{"formula": "B2 NiAl", "sg": "Pm-3m", "case": "-3% biaxial strain in the (110) plane", "xc": "PET-MAD-S 1.6 (machine-learned potential)", "ΔE vs. the undeformed cell [meV/atom]": 23.84, "mean in-plane normal stress in the tension-positive convention [GPa]": -11.66}
{"formula": "ZnMg2O3", "sg": "P-3m1", "case": "uniaxial [1-100] strain of +1.6%", "xc": "MACE-MPA-0 (machine-learned potential)", "ΔE vs. the undeformed cell [meV/atom]": 1.793, "uniaxial stress (tension positive) [GPa]": 3.606}
{"formula": "Al3Ag", "sg": "C2/m", "case": "-0.8% equibiaxial strain in (001)", "xc": "PBEsol", "ΔE vs. the undeformed cell [meV/atom]": 0.761, "mean in-plane normal stress in the tension-positive convention [GPa]": -0.935}
{"formula": "Ti4Mo4C5", "sg": "Cm", "case": "-1% biaxial strain in the (010) plane", "xc": "PET-OMAD-S (machine-learned potential)", "ΔE vs. the undeformed cell [meV/atom]": 3.252, "mean in-plane normal stress in the tension-positive convention [GPa]": -4.419}
{"formula": "WRuO4", "sg": "Cmmm", "case": "+2% biaxial strain in the (010) plane, other dimensions held", "xc": "PET-MAD-S 1.6 (machine-learned potential)", "ΔE vs. the undeformed cell [meV/atom]": 15.59, "mean in-plane normal stress in the tension-positive convention [GPa]": 10.93}
{"formula": "Mo2S2SeTe", "sg": "P3m1", "case": "uniaxial [11-20] strain of -2%", "xc": "PET-MAD-S 1.6+D3(BJ) (machine-learned potential)", "ΔE vs. the undeformed cell [meV/atom]": 4.333, "uniaxial stress (tension positive) [GPa]": -3.496}
{"formula": "Al2RbKGe2O8", "sg": "P3", "case": "+3% equibiaxial strain in (0001)", "xc": "PBEsol", "ΔE vs. the undeformed cell [meV/atom]": 8.232, "mean in-plane normal stress in the tension-positive convention [GPa]": 2.905}
{"formula": "ZnPdSrGe2", "sg": "I-4m2", "case": "uniaxial [100] strain of +1.5%", "xc": "PET-OMat-S (machine-learned potential)", "ΔE vs. the undeformed cell [meV/atom]": 1.029, "uniaxial stress (tension positive) [GPa]": 1.138}
{"formula": "ordered LiCl0.75Br0.25", "sg": "C2/m", "case": "+2.4% equibiaxial strain in (010)", "xc": "PBE", "ΔE vs. the undeformed cell [meV/atom]": 4.356, "mean in-plane normal stress in the tension-positive convention [GPa]": 1.535}
{"formula": "Sc4YN5", "sg": "Immm", "case": "-1.6% equibiaxial strain in (001)", "xc": "r2SCAN", "ΔE vs. the undeformed cell [meV/atom]": 9.569, "mean in-plane normal stress in the tension-positive convention [GPa]": -7.753}
{"formula": "In3As2Sb", "sg": "P1", "case": "+2.25% equibiaxial strain in (010)", "xc": "PET-OMat-S+D3(BJ) (machine-learned potential)", "ΔE vs. the undeformed cell [meV/atom]": 8.429, "mean in-plane normal stress in the tension-positive convention [GPa]": 1.931}
{"formula": "VFeP2S6", "sg": "C2", "case": "+1% biaxial strain in the (001) plane", "xc": "r2SCAN+rVV10", "remark": "doubtful: it includes the strain energy of another functional's geometry", "ΔE vs. the undeformed cell [meV/atom]": 4.497}